DFT results

monoclinic La₂Zr₂O₇ (C2/m, no. 12); DFT-r2SCAN; elastic constant C44: 24.8 GPa; elastic constant C55: 37.7 GPa; elastic constant C66: 25.1 GPa; elastic constant C15: -15.1 GPa; elastic constant C25: 27.3 GPa; elastic constant C35: 3.2 GPa
orthorhombic CuGaCl₄ (Pna2₁, no. 33); DFT-r2SCAN; mean energy of the filled chlorine 3p states measured from the valence band edge: -3.95 eV
orthorhombic K₂AsTe₂ (Pnma, no. 62); r2SCAN+rVV10; formation energy from the elements: -0.8 eV per atom
C22H20N2O8 (P-1); r2SCAN+rVV10 shifted to the HSE06 gap; direct absorption edge (α = 1 μm⁻¹): 4.45 eV; calculated optical absorption onset relative to Eg: 0.33 eV; direct absorption edge (α = 10 μm⁻¹): 4.54 eV; 589 nm absorption coefficient due to k-conserving transitions: 0.00 per μm; maximum theoretical PV efficiency for a 0.5-micrometer-thick absorber (direct absorption only): 0.0 %
rhombohedral La₃Ir₈In (R3m, no. 160); DFT-r2SCAN; average net Bader charge per La atom: 1.50 e; average net Bader charge per Ir atom: -0.66 e; average net Bader charge per In atom: 0.74 e
orthorhombic NiPt₆Cu₂ (Fmmm, no. 69); DFT-r2SCAN; Vzz(Ni): 4.29 ×10²¹ V/m²; EFG asymmetry (Ni): 0.47; magnitude of CQ(Ni): 16.8 MHz; highest Ni NQR frequency: 8.71 MHz; Vzz(Cu): -0.66 ×10²¹ V/m²; EFG asymmetry (Cu): 0.68
rhombohedral AgTa₄Te₈ (R-3m, no. 166); r2SCAN+rVV10; imaginary part of the interband dielectric function at 3 eV: 7.4; imaginary part of the interband dielectric function at 5 eV: 10
tetragonal Sr₂Ca₂Bi₂Se (I4/mmm, no. 139); r2SCAN+rVV10 shifted to the HSE06 gap; calculated optical absorption onset relative to Eg: 0.20 eV; direct absorption edge (α = 10 μm⁻¹): 1.59 eV; 589 nm absorption coefficient due to k-conserving transitions: 23 per μm; maximum theoretical PV efficiency for a 0.5-micrometer-thick absorber (direct absorption only): 26.5 %
tetragonal YCoRuGa₂ (I-4m2, no. 119); DFT-r2SCAN; log-log slope of magnetic moment versus volume: 10.0; bulk modulus: 113 GPa
monoclinic Rb₂ZrTe₃ (P2₁/c, no. 14); r2SCAN+rVV10 shifted to the HSE06 gap; zero-frequency electronic refractive index: 3.07; optical dielectric constant: 9.43; refractive index at 589 nm: 3.32; static electronic birefringence: 1.157; birefringence Δn at 589 nm: 0.104; direct absorption edge (α = 1 μm⁻¹): 0.80 eV
Pd4Pt (R-3m); DFT-r2SCAN; bulk elastic modulus: 200 GPa
cubic Gd₃GaCl₃ (Pm-3m, no. 221); r2SCAN+rVV10; V/N: 26 Å³ per atom
monoclinic Rb₄AgI₂Br (P2/m, no. 10); r2SCAN+rVV10; valence-band separation Ev1 − Ev2: 1.84 eV
monoclinic GaGeS₃ (C2/m, no. 12); r2SCAN+rVV10; B/G: 1.65; longitudinal sound velocity vL: 3.59 km/s; speed of sound (transverse waves): 2.08 km/s; average speed of sound: 2.31 km/s; θD: 246 K; minimum lattice thermal conductivity: 0.55 W m⁻¹ K⁻¹
monoclinic Ag₂In₂GeS₆ (Cc, no. 9); DFT-r2SCAN; modulus of elasticity in shear: 17.3 GPa; elastic modulus (E): 44.8 GPa; Poisson's ratio σ: 0.30; crystal density: 4.54 g/cm3; bulk modulus: 36.6 GPa; universal anisotropy index (5G_V/GR + KV/KR − 6): 0.32 [observed: density = 4.6604 g/cm³ (monoclinic, calculated from X-ray cell, X-ray diffraction)]
tetragonal Zr₄CoPd (P4/mcc, no. 124); DFT-r2SCAN; elastic constant C11: 171 GPa; elastic constant C12: 138 GPa; elastic constant C13: 83.3 GPa; elastic constant C33: 182 GPa; elastic constant C44: 21.0 GPa; elastic constant C66: 8.1 GPa